When cubic perovskite lanthanum orthoferrite is calculated with LDA, the DOS within ~0.4 eV of EF is 0.557 states/eV per atom, the spin polarisation near the Fermi level is -64.26 % and the maximum local spin moment is 2.466 μ_B. In experiments on LaFeO3 (Pnma), the ordered moment is 4.6 μB (for Fe).
We ran MS-PBEl on Sn4Pb in I4/m (remark: doubtful) and found that its DOS within ~0.4 eV of EF is 0.453 states/eV per atom.
When Co3FeMn2Si6 in C2/m is calculated with optPBE-vdW, the DOS within ~0.4 eV of EF is 0.532 states/eV per atom and the E_mix (ref. MnCoSi2 and FeCoSi2, both P4/mmm) is -3.452 meV atom⁻¹.
We ran LDA on W3Ta8Mo in Immm (at 4 GPa) and found that its DOS within ~0.4 eV of EF is 0.941 states/eV per atom.